Calculated properties

ωB97M-V//ωB97X-D3(BJ) run on the gas-phase dissociation AuMe(N2)⁻ → AuMe⁻ + N2 (remark: not checked against measurements) finished: energy change on dissociation at 0 K = 0.06 eV